{"compound": "trigonal La1 Li3 Sb2", "space_group": "P-3m1", "system": "fixed Li3LaBi2 cell", "method": "HSE06", "calculated smallest direct gap [eV]": 1.209}
{"compound": "trigonal Lu2 O2 Te1", "space_group": "P-3m1", "system": "-1% (10-10) biaxial strain", "method": "DD-RSH-CAM+SOC", "calculated smallest direct gap [eV]": 1.210}